LDA gives orthorhombic Y₃NbO₇ (space group C222₁) an electron band mass of 1.07 m₀.
r2SCAN gives monoclinic Ga₆Al₄As₃NP₆ (space group C2) an electron band mass of 0.39 m₀.
LDA predicts that tetragonal AgCd₂AlSe₄ (space group I4̄2m) has an electron band mass of 0.07 m₀.
LDA gives monoclinic Pb₅SSe₃Te (space group Cm) (remark: doubtful) an electron band mass of 0.12 m₀.
r2SCAN gives cubic Ba₄Sr₄SiGe₃ (space group P4̄3m) an electron band mass of 1.12 m₀.
r2SCAN+SOC predicts that orthorhombic BaSrHfS₄ (space group Cmmm) (remark: doubtful) has an electron band mass of 0.27 m₀.
r2SCAN+D3(BJ) gives a 2D sheet of monoclinic ZrSn₂S₅Se (space group Cm) (1L) an electron band mass of 1.17 m₀.
PBEsol predicts that orthorhombic ordered Cd₀.₂Zn₀.₈S (space group Imm2) has an electron band mass of 0.16 m₀.
N12-SX predicts that orthorhombic GaAl₄P₄As (space group Imm2) (remark: doubtful) has an electron band mass of 0.33 m₀.
LDA predicts that a 2D sheet of monoclinic Hf₂ZrS₄Se₂ (space group Cm) (2 monolayers) (remark: doubtful) has an electron band mass of 0.39 m₀.
r2SCAN+rVV10 gives tetragonal Ca₄ZnO₅ (space group I4) an electron band mass of 0.43 m₀.
PBEsol predicts that Zn2SnS4 (space group P-42m) has an electron band mass of 0.20 m₀.